Calculated properties

crystal & symmetry & case & method & result \\
\hline
Ge3N4 & P31c & - & HSE06 & calculated band gap 3.79 eV \\
HfTi3O8 & C222 & +0.75% [100] uniaxial strain & GFN1-xTB (tight binding) & volume 10.8 Å³ per atom \\